Calculated properties

Compound & Space group & Theory & Result \\
\hline
orthorhombic GeLiPt & Pnma & DFT (PBEsol) & energy of formation -0.63 eV per atom \\
orthorhombic Nb₂O₆Ra & C222₁ & r2SCAN meta-GGA & bulk modulus 99 GPa \\